[DD-PBE0] Sc2O3 (P63/mmc), using the In2O3 cell parameters: calculated smallest direct gap = 5.330 eV; vs experiment: unstrained Sc2O3 (cubic, Ia-3): band gap 6.0 eV